With HSE06, we obtain for Zn$_{2}$HfO$_{4}$ (R$\bar{3}$, rhombohedral) a calculated least direct gap of 4.55 eV, a calculated band gap with spin-orbit coupling of 4.55 eV, a density of 6.63 g/cm³ and an energy above competing phases of 134 meV/atom.
Calculations on Li$_{3}$FeO$_{4}$ (P2/c, monoclinic) with r2SCAN+U yield a shear modulus of 77 GPa and a Young's modulus of 184 GPa.
With r2SCAN, we obtain for Cu$_{8}$As$_{3}$Se (Pmma, orthorhombic) a volume of 14 Å³ per atom.
With r2SCAN, we obtain for ScTiN$_{2}$ (P6$_{3}$/mmc, hexagonal) a formation energy of -2.0 eV per atom.